DFT results

Formula	Case	Functional	Remark	Result
elementary step AlF3* → AlF2* + F* at the Al/Ru-terminated (110) surface of RuAl	-	optB88-vdW//rev-vdW-DF2	this method puts whole depositions too far uphill	ΔE of reaction with adsorbates at infinite separation 0.43 eV
reaction Mo(N(CH3)2)* → Mo(CH3NCH2)* + H* on Mo/Si-terminated tetragonal MoSi2(110)	-	optB88-vdW//rev-vdW-DF2	this method puts whole depositions too far uphill	ΔE of reaction with adsorbates at infinite separation 0.36 eV
the reaction AlH(CH3)2* → Al(CH3)2* + H* on Al/Ni-terminated NiAl(110) precovered with 2.4 acac per nm²	1.64 nm² cell, acac: acetylacetonate	optB88-vdW//rev-vdW-DF2	this method puts whole depositions too far uphill; an adsorbed state may be short-lived; the layer rearranges into a lower form than its reference	ΔE of reaction with adsorbates at infinite separation -0.52 eV
AlFI2* → AlFI* + I* on the Al-terminated D0₂₃ ZrAl3(110) surface	-	r²SCAN+rVV10//rev-vdW-DF2	this method puts whole depositions too far uphill	ΔE of reaction with adsorbates at infinite separation 0.05 eV
cleavage of the ring–O bond in cyclo[C(CH3)(O)CHCHCHCH]*, giving (MeCp)* and O*, on the (100) face of rhodium	-	RPBE//rev-vdW-DF2	not checked against measurements	ΔE of reaction with adsorbates at infinite separation -0.59 eV
a-SiO2 slab with a surface OH concentration of 4.1 per nm²	reaction O-H* + O-Ti(OEt)3* → (O)2Ti(OEt)2* + EtOH (later ligand exchange; following O-H* + Ti(OEt)4 → O-Ti(OEt)3* + EtOH; the grafted Ti is bonded to one O of the surface), lateral cell size 1.45 nm²	HSE06-D3(BJ)//r²SCAN+rVV10 with a ωB97M-V cluster correction	not checked against measurements; may be largely strain; one patch of a glass that a learned potential made	energy of the separated products relative to the initial state 1.11 eV; energy of reaction to the adsorbed products, without desorption 0.11 eV; E_des of the gas-phase product 1.00 eV
the reaction CH3CH2OH* → CH3CH2O* + H* on Ru(0001) precovered with 5.9 Cl per nm²	1.02 nm² cell	RPBE//rev-vdW-DF2	not checked against measurements	ΔE of reaction with adsorbates at infinite separation 0.42 eV
reaction MoO2(acac)2* + H* → MoO2(acac)* + Hacac* on Mo(111)	Hacac: acetylacetone (enol), acac: acetylacetonate	rev-vdW-DF2	this method puts whole depositions too far uphill	ΔE of reaction with adsorbates at infinite separation -0.19 eV